Computed values

Cd4S3Te [Cm] | AM05 (remark: doubtful: it includes the strain energy of another functional's geometry) | ΔHf -0.50 eV/atom
rhombohedral Hf2SiO [R-3m] | GGA-PBEsol | ΔHf -1.31 eV/atom
NaBiF4 [R-3m] | r2SCAN meta-GGA | ΔHf -2.71 eV/atom
trigonal Si2GeSn [P3m1] | GGA-PBE | ΔHf 0.15 eV/atom